PBEsol predicts that a (110)-oriented surface of Zn3Pd8P2 (space group Cmmm, no. 65) (13.0 Å thick layer) has a work function Φ of 4.7 eV. HSE06 gives lanthanum iron garnet (Fe5La3O12) a theoretical widest gap in the density of states around EF of 2.890 eV, a theoretical energy separation between the highest filled and lowest empty states of 2.890 eV and a maximum atom-resolved spin moment of 4.254 μ_B. r²SCAN+rVV10 predicts that Na2RbCsSe2 (space group P4mm, no. 99) has a theoretical widest gap in the density of states around EF of 2.493 eV and a theoretical energy separation between the highest filled and lowest empty states of 2.493 eV. r2SCAN gives a neutral V-on-Hf antisite in Ba3Hf2VO9 (space group P-3m1) (30-atom cell) a mean outward NN displacement Δr around the defect of -0.084 Å and a maximum host-atom displacement Δr_max of 0.098 Å. MACE-MPA-0+D3(BJ) (machine-learned potential) gives Lu2Ba3O6 (space group I4/mmm, no. 139) an elastic stiffness c44 of 34.01 GPa, a ν_VRH of 0.337, an aggregate compressional wave velocity VP of 4.382 km/s, a transverse sound velocity vt of the polycrystalline aggregate of 2.174 km/s and a ΘD (elastic) of 277.1 K. PBEsol gives the (100) surface of NpAu2Si2 (space group I4/mmm) (4.2 Å film) a magnetic moment of 0.8 μB per atom. HSE06 predicts that P substituting for O (site 6 of 6) in Lu4Hf3O12 (space group P-1) (1 in 24) has a length of lattice vector a of 6.282 Å, a lattice constant b of 6.220 Å, a c-axis length of 6.684 Å, an average nearest-neighbor distance at the 4-coordinate dopant site of 2.597 Å and a volumetric strain based on volume per atom of 2.842 %. AM05 predicts that Sb_{V} in VY2O5 (space group C2/c, no. 15) (1 in every 4 substituted) has a M_tot per cell of 2 μ_B and a maximum atom-resolved spin moment of 0.858 μ_B. HSEsol+SOC predicts that a (100)-oriented surface of NiPt2Ta (space group Pmmn, no. 59) (4.4 Å thick layer) has a theoretical band gap of 0.0 eV. TASK predicts that a 2D sheet of HgCa2Br6 (space group C2/m, no. 12) (3 ML) has a CBM depth below vacuum of 4.6 eV. OFR2 predicts that a neutral Sc vacancy (site 2 of 2) in Sc3PdAg3O8 (space group C2/m) (30-atom cell, from the pure elements) (remark: doubtful: it includes the strain energy of another functional's geometry) has a formation enthalpy of 11.9 eV. LDA gives a (10-10)-oriented surface of CdPb3S2Se2 (space group R-3m, no. 166) (6.0 Å thick layer) (remark: doubtful: it includes the strain energy of another functional's geometry) a specific surface energy of 0.5 J/m^2. r2SCAN gives neutral V_{Co} in NiCoAs (space group P-62m, no. 189) (27-site supercell) a mean outward NN displacement Δr around the defect of 0.016 Å and a maximum host-atom displacement Δr_max of 0.138 Å. PBEsol predicts that a (100)-oriented surface of Ni5Pd2Fe (space group I4/mmm, no. 139) (9.1 Å thick layer) has a magnetic moment of 0.9 μB per atom. MACE-MPA-0 (machine-learned potential) gives neutral V_{Zn} (next to 1 Pt and 2 Zn) in Zn4Pt2La3 (space group C2/m, no. 12) (vs. pure elements, 27 atoms/cell) a formation enthalpy of 1.1 eV. r2SCAN predicts that Bi substituting for W in scheelite-type BaWO4 (space group I41/a) (1 in 4) has a M_tot per cell of 1 μ_B and a maximum atom-resolved spin moment of 0.281 μ_B. r2SCAN gives HfZrO4 (space group I4_1/a, no. 88) a bulk modulus of 197 GPa. HSE06 gives a thin (110)-oriented layer of Y5Te (approximately 13 Å thick, with La on the outermost Y sites) a theoretical band gap of 0.0 eV. HSE06 predicts that neutral As_{i} in Ga3BN2As2 (space group Cm, no. 8) (vs. pure elements, 32 atoms/cell) (remark: doubtful: it includes the strain energy of another functional's geometry) has a formation enthalpy of 3.4 eV. rev-vdW-DF2 predicts that a 2D sheet of cupric sulfate (CuSO4) (space group P2_1/m, no. 11) (3 ML) (remark: not the ground state) has a theoretical band gap of 0.3 eV. rev-vdW-DF2 predicts that TaTiTe (space group P4/nmm, no. 129) has a DOS near EF (about ±0.4 eV) of 0.724 states/eV per atom. SCAN+rVV10 predicts that a (11-20)-oriented surface of LaRbS2 (space group R-3m, no. 166) (8.5 Å thick layer) has a CBM depth below vacuum of 1.6 eV. r2SCAN gives SnPdS (space group Pca2_1, no. 29) a bulk modulus of 104 GPa. LDA predicts that the (10-10) surface of Cs2CaCdI6 (space group P-3m1) (21.4 Å film) has an ionization potential of 5.7 eV.